CuHf2Zn in P4/mmm; HSE06 (remark: doubtful: it includes the strain energy of another functional's geometry); enthalpy of formation: -0.1 eV atom⁻¹
SrCaNI in P-6m2; r²SCAN; enthalpy of formation: -1.4 eV atom⁻¹
Au3Ti2 in C2/m; LDA (remark: doubtful: it includes the strain energy of another functional's geometry); enthalpy of formation: -0.4 eV atom⁻¹
TaNbRu3 in Cmcm; PBEsol; enthalpy of formation: -0.2 eV atom⁻¹
Fr3SeTe in P-6; PBEsol; enthalpy of formation: -0.9 eV atom⁻¹
CrV5 in Cmmm; HSE06 (remark: doubtful: it relaxed to a cell whose proportions differ from the given one's by over 8%); enthalpy of formation: 0.1 eV atom⁻¹
CGe2Si7 in R3m; HSE06 (remark: doubtful: it includes the strain energy of another functional's geometry); enthalpy of formation: 0.3 eV atom⁻¹
Ti5W4 in P-3m1; PET-MAD-S 1.6 (machine-learned potential); enthalpy of formation: 0.0 eV atom⁻¹
MgNOSc in P4/mmm; RPA@r2SCAN; enthalpy of formation: -2.5 eV atom⁻¹
AsAuSn in P3m1; HSE06; enthalpy of formation: 0.0 eV atom⁻¹
Cd3Te4Zn in Pmm2; PBEsol; enthalpy of formation: -0.4 eV atom⁻¹
B2LaRhRu2 in Cmmm; BLYP; enthalpy of formation: -0.5 eV atom⁻¹
LaScTa2O8 in C2; HSE06; enthalpy of formation: -3.3 eV atom⁻¹
In2Al3As5 in I-4m2; LDA; enthalpy of formation: -0.3 eV atom⁻¹
NPdV3 in Pm-3m; HSE06; enthalpy of formation: -0.7 eV atom⁻¹
NiAs-type ScTe; OFR2; enthalpy of formation: -1.3 eV atom⁻¹